| compound | system | method | work function [eV] |
|---|---|---|---|
| GaZnCuIr | (100) slab, about 10 Å thick, with Li for the outermost Cu | HSEsol | 4.21 |